Computed values

Al2O3 with an amorphous structure, reaction Al-O + CH3OH → Al-OCH3 + H-O of one molecule with one Al-O bond, at one 1.91 Å bond picked as typical, with the attacked Al bonded to 5 O, and the leaving O to 4 Al at angles of 91°, 92° and 156° to the bond by r2SCAN+rVV10 (remark: a learned potential made the glass; other bonds change too; includes a lasting rearrangement of the glass) → zero-point correction ΔE_ZPE for the intact molecule adjacent to the bond before reaction (vs. isolated molecule and pristine glass) 0.19 eV
organosilicate glass (SiCOH) with CH2 as a quarter of its bridges (modelled as Si32C16O48H32), reaction Si-C + HF → Si-F + H-C of one molecule with one Si-C bond, at one 1.86 Å bond picked as typical, with the attacked Si bonded to 2 O and 2 C, and the leaving C to 2 H and 2 Si at angles of 107°, 110° and 115° to the bond by r2SCAN+rVV10 (remark: the glass is a bond-switching model) → zero-point correction ΔE_ZPE for the intact molecule adjacent to the bond before reaction (vs. isolated molecule and pristine glass) 0.08 eV, ΔE_ZPE at the TS (vs. free gas + empty glass) -0.02 eV, change in zero-point energy on reaction (from the free molecule and the empty glass) 0.13 eV
amorphous HfO2, reaction Hf-O + H2 → Hf-H + H-O of one molecule with one Hf-O bond, at one 1.92 Å bond picked for a low transition state, with the attacked Hf bonded to 7 O, and the leaving O to 2 Hf at an angle of 113° to the bond by r2SCAN+rVV10 (remark: a learned potential made the glass) → zero-point correction ΔE_ZPE for the intact molecule adjacent to the bond before reaction (vs. isolated molecule and pristine glass) 0.15 eV
hydrogenated a-SiC containing 42 atom % H (Si40C44H60 supercell), reaction Si-Si + NH3 → Si-NH2 + H-Si of one molecule with one Si-Si bond, at one 2.47 Å bond picked for a low transition state, with the attacked Si bonded to 3 C and 1 Si, and the leaving Si to 3 C and 1 Si at angles of 101°, 110° and 119° to the bond by r2SCAN+rVV10 (remark: the glass is a bond-switching model) → zero-point correction ΔE_ZPE for the intact molecule adjacent to the bond before reaction (vs. isolated molecule and pristine glass) 0.15 eV, ΔE_ZPE at the TS (vs. free gas + empty glass) 0.05 eV, change in zero-point energy on reaction (from the free molecule and the empty glass) 0.04 eV
BPSG with an atomic ratio B:P:Si = 3:2:14 (modeled as Si28B6P4O75), reaction Si-O + HF → Si-F + H-O of one molecule with one Si-O bond, at one 1.61 Å bond picked as typical, with the attacked Si bonded to 4 O, and the leaving O to 2 Si at an angle of 137° to the bond by r2SCAN+rVV10 (remark: the glass is a bond-switching model) → zero-point correction ΔE_ZPE for the intact molecule adjacent to the bond before reaction (vs. isolated molecule and pristine glass) 0.07 eV, change in zero-point energy on reaction (from the free molecule and the empty glass) 0.09 eV
a-SiCN:H (39 at.% H, Si36N22C28H54), reaction Si-H + HF → Si-F + H2 of one molecule with one Si-H bond, at one 1.5 Å bond picked for a low product, with the attacked Si bonded to 1 H, 2 N and 1 C, and the leaving H to 1 Si by r2SCAN+rVV10 (remark: the glass is a bond-switching model) → zero-point correction ΔE_ZPE for the intact molecule adjacent to the bond before reaction (vs. isolated molecule and pristine glass) 0.05 eV, ΔE_ZPE at the TS (vs. free gas + empty glass) -0.02 eV, ΔE_ZPE for the reaction of the free gas with the empty glass, with the by-product removed to the gas phase -0.14 eV
SiO2 (amorphous, Si:OH = 6:1, model formula Si36O75H6), reaction Si-OH + H2 → Si-H + H2O of one molecule with one Si-OH bond, at one 1.61 Å bond picked as typical, with the attacked Si bonded to 4 O, and the leaving O to 1 H and 1 Si at an angle of 127° to the bond by r2SCAN+rVV10 (remark: the glass is a bond-switching model) → zero-point correction ΔE_ZPE for the intact molecule adjacent to the bond before reaction (vs. isolated molecule and pristine glass) 0.03 eV, ΔE_ZPE at the TS (vs. free gas + empty glass) 0.12 eV, ΔE_ZPE for the reaction of the free gas with the empty glass, with the by-product removed to the gas phase 0.16 eV
SiO2 with an amorphous structure, reaction Si-O + CH3OH → Si-OCH3 + H-O of one molecule with one Si-O bond, at one 1.62 Å bond picked as typical, with the attacked Si bonded to 4 O, and the leaving O to 2 Si at an angle of 142° to the bond by r2SCAN+rVV10 (remark: a learned potential made the glass) → zero-point correction ΔE_ZPE for the intact molecule adjacent to the bond before reaction (vs. isolated molecule and pristine glass) 0.06 eV, ΔE_ZPE at the TS (vs. free gas + empty glass) -0.04 eV, change in zero-point energy on reaction (from the free molecule and the empty glass) 0.07 eV
organosilicate glass (SiCOH) with two methyl groups to three Si (modelled as Si27C18O45H54), reaction Si-O + NH3 → Si-NH2 + H-O of one molecule with one Si-O bond, at one 1.64 Å bond picked for a low transition state, with the attacked Si bonded to 3 O and 1 C, and the leaving O to 2 Si at an angle of 130° to the bond by r2SCAN+rVV10 (remark: the glass is a bond-switching model) → zero-point correction ΔE_ZPE for the intact molecule adjacent to the bond before reaction (vs. isolated molecule and pristine glass) 0.08 eV, ΔE_ZPE at the TS (vs. free gas + empty glass) 0.09 eV, change in zero-point energy on reaction (from the free molecule and the empty glass) 0.07 eV
a-SiCN:H (21 at.% H, Si46N32C26H28), reaction Si-C + NH3 → Si-NH2 + H-C of one molecule with one Si-C bond, at one 1.88 Å bond picked as typical, with the attacked Si bonded to 2 N and 2 C, and the leaving C to 1 H and 3 Si at angles of 109°, 114° and 116° to the bond by r2SCAN+rVV10 (remark: the glass is a bond-switching model; this glass's gap and easiest reactions may be those of defects) → zero-point correction ΔE_ZPE for the intact molecule adjacent to the bond before reaction (vs. isolated molecule and pristine glass) 0.04 eV, ΔE_ZPE at the TS (vs. free gas + empty glass) -0.04 eV, change in zero-point energy on reaction (from the free molecule and the empty glass) 0.12 eV
Zr2Al2O7 with an amorphous structure, reaction Zr-O + H2O → Zr-OH + H-O of one molecule with one Zr-O bond, at one 2.06 Å bond picked as typical, with the attacked Zr bonded to 8 O, and the leaving O to 3 Zr at angles of 111° and 121° to the bond by r2SCAN+rVV10 (remark: a learned potential made the glass; other bonds change too) → zero-point correction ΔE_ZPE for the intact molecule adjacent to the bond before reaction (vs. isolated molecule and pristine glass) 0.13 eV
amorphous hydrogenated silicon nitride (SiN:H) with 20 atomic percent hydrogen (simulation cell Si44N62H26), reaction Si-N + NH3 → Si-NH2 + H-N of one molecule with one Si-N bond, at one 1.72 Å bond picked as typical, with the attacked Si bonded to 4 N, and the leaving N to 3 Si at angles of 123° and 147° to the bond by r2SCAN+rVV10 (remark: the glass is a bond-switching model) → zero-point correction ΔE_ZPE for the intact molecule adjacent to the bond before reaction (vs. isolated molecule and pristine glass) 0.11 eV
InGaZnO4 with an amorphous structure, reaction In-O + H2O → In-OH + H-O of one molecule with one In-O bond, at one 2.12 Å bond picked for a low transition state, with the attacked In bonded to 6 O, and the leaving O to 1 Zn and 2 In at angles of 116° and 138° to the bond by r2SCAN+rVV10 (remark: a learned potential made the glass; other bonds change too) → zero-point correction ΔE_ZPE for the intact molecule adjacent to the bond before reaction (vs. isolated molecule and pristine glass) 0.09 eV
amorphous SiOCN with 11% H (modelled as Si40O40N18C10H14), reaction Si-N + H2O → Si-OH + H-N of one molecule with one Si-N bond, at one 1.75 Å bond picked for a low product, with the attacked Si bonded to 2 O and 2 N, and the leaving N to 3 Si at angles of 125° and 126° to the bond by r2SCAN+rVV10 (remark: the glass is a bond-switching model) → zero-point correction ΔE_ZPE for the intact molecule adjacent to the bond before reaction (vs. isolated molecule and pristine glass) 0.08 eV, ΔE_ZPE at the TS (vs. free gas + empty glass) -0.02 eV, change in zero-point energy on reaction (from the free molecule and the empty glass) 0.10 eV
amorphous SiOₓ with x = 1.5 (modelled as Si44O66), reaction Si-Si + HF → Si-F + H-Si of one molecule with one Si-Si bond, at one 2.37 Å bond picked for a low product, with the attacked Si bonded to 3 O and 1 Si, and the leaving Si to 2 O and 2 Si at angles of 99°, 109° and 117° to the bond by r2SCAN+rVV10 (remark: the glass is a bond-switching model) → zero-point correction ΔE_ZPE for the intact molecule adjacent to the bond before reaction (vs. isolated molecule and pristine glass) 0.08 eV, change in zero-point energy on reaction (from the free molecule and the empty glass) 0.06 eV
amorphous HfSiO4, reaction Hf-O + H2 → Hf-H + H-O of one molecule with one Hf-O bond, at one 2.06 Å bond picked as typical, with the attacked Hf bonded to 6 O, and the leaving O to 3 Hf at angles of 111° and 115° to the bond by r2SCAN+rVV10 (remark: a learned potential made the glass) → zero-point correction ΔE_ZPE for the intact molecule adjacent to the bond before reaction (vs. isolated molecule and pristine glass) 0.13 eV
Si30B8O72 glass (a borosilicate with cation ratio B:Si = 4:15), reaction B-O + NH3 → B-NH2 + H-O of one molecule with one B-O bond, at one 1.36 Å bond picked as typical, with the attacked B bonded to 3 O, and the leaving O to 1 B and 1 Si at an angle of 125° to the bond by r2SCAN+rVV10 (remark: the glass is a bond-switching model) → zero-point correction ΔE_ZPE for the intact molecule adjacent to the bond before reaction (vs. isolated molecule and pristine glass) 0.15 eV, ΔE_ZPE at the TS (vs. free gas + empty glass) -0.01 eV, change in zero-point energy on reaction (from the free molecule and the empty glass) 0.06 eV
amorphous Si2N2O, reaction Si-O + H2O → Si-OH + H-O of one molecule with one Si-O bond, at one 1.63 Å bond picked for a low transition state, with the attacked Si bonded to 3 O and 1 N, and the leaving O to 2 Si at an angle of 122° to the bond by r2SCAN+rVV10 (remark: a learned potential made the glass) → zero-point correction ΔE_ZPE for the intact molecule adjacent to the bond before reaction (vs. isolated molecule and pristine glass) 0.12 eV
Ta2O5 with an amorphous structure, reaction Ta-O + HF → Ta-F + H-O of one molecule with one Ta-O bond, at one 2.06 Å bond picked for a low transition state, with the attacked Ta bonded to 5 O, and the leaving O to 2 Ta at an angle of 139° to the bond by r2SCAN+rVV10 (remark: a learned potential made the glass; other bonds change too) → zero-point correction ΔE_ZPE for the intact molecule adjacent to the bond before reaction (vs. isolated molecule and pristine glass) 0.07 eV
ZrO2 with an amorphous structure, reaction Zr-O + NH3 → Zr-NH2 + H-O of one molecule with one Zr-O bond, at one 2.02 Å bond picked for a low transition state, with the attacked Zr bonded to 6 O, and the leaving O to 3 Zr at angles of 130° and 132° to the bond by r2SCAN+rVV10 (remark: a learned potential made the glass; other bonds change too) → zero-point correction ΔE_ZPE for the intact molecule adjacent to the bond before reaction (vs. isolated molecule and pristine glass) 0.13 eV
phosphosilicate glass with one P to eight Si (modelled as Si32P4O74), reaction Si-O + HF → Si-F + H-O of one molecule with one Si-O bond, at one 1.62 Å bond picked for a low transition state, with the attacked Si bonded to 4 O, and the leaving O to 2 Si at an angle of 132° to the bond by r2SCAN+rVV10 (remark: the glass is a bond-switching model) → zero-point correction ΔE_ZPE for the intact molecule adjacent to the bond before reaction (vs. isolated molecule and pristine glass) 0.07 eV, ΔE_ZPE at the TS (vs. free gas + empty glass) -0.01 eV, change in zero-point energy on reaction (from the free molecule and the empty glass) 0.11 eV
amorphous SiBCN (hydrogen content 8 at.%, cell composition Si28B24N54C8H10), reaction Si-N + NH3 → Si-NH2 + H-N of one molecule with one Si-N bond, at one 1.84 Å bond picked for a low transition state and for a low product, with the attacked Si bonded to 4 N, and the leaving N to 3 Si at angles of 108° and 129° to the bond by r2SCAN+rVV10 (remark: the glass is a bond-switching model; this glass's gap and easiest reactions may be those of defects) → zero-point correction ΔE_ZPE for the intact molecule adjacent to the bond before reaction (vs. isolated molecule and pristine glass) 0.14 eV, ΔE_ZPE at the TS (vs. free gas + empty glass) 0.13 eV, change in zero-point energy on reaction (from the free molecule and the empty glass) 0.12 eV
organosilicate glass (SiCOH) with CH3/Si = 1/3 (Si30C10O55H30 model), reaction Si-CH3 + NH3 → Si-NH2 + CH4 of one molecule with one Si-CH3 bond, at one 1.83 Å bond picked as typical, with the attacked Si bonded to 3 O and 1 C, and the leaving C to 3 H and 1 Si at angles of 108°, 112° and 113° to the bond by r2SCAN+rVV10 (remark: the glass is a bond-switching model) → zero-point correction ΔE_ZPE for the intact molecule adjacent to the bond before reaction (vs. isolated molecule and pristine glass) 0.07 eV, ΔE_ZPE at the TS (vs. free gas + empty glass) -0.06 eV, ΔE_ZPE for the reaction of the free gas with the empty glass, with the by-product removed to the gas phase -0.01 eV
amorphous silicon oxycarbide with 9% C and no H (modelled as Si42C10O64), reaction Si-C + H2 → Si-H + H-C of one molecule with one Si-C bond, at one 1.92 Å bond picked as typical, with the attacked Si bonded to 2 O and 2 C, and the leaving C to 4 Si at angles of 100°, 110° and 113° to the bond by r2SCAN+rVV10 (remark: the glass is a bond-switching model) → zero-point correction ΔE_ZPE for the intact molecule adjacent to the bond before reaction (vs. isolated molecule and pristine glass) 0.22 eV, change in zero-point energy on reaction (from the free molecule and the empty glass) 0.29 eV